AlVO4 (space group C2/m), Cl on O's site, site 4i at 0.14 0 0.01
functional: r2SCAN with HSE06 band edges
remark: further charges may be stable
number of singly occupied orbitals in the +1 charge state: 0.00
number of singly occupied orbitals in the 0 charge state: 1

CuAu-I In₀.₅Al₀.₅As(112), outermost layer As, subsurface InAl
functional: r2SCAN+rVV10
E_surf: 0.82 J/m2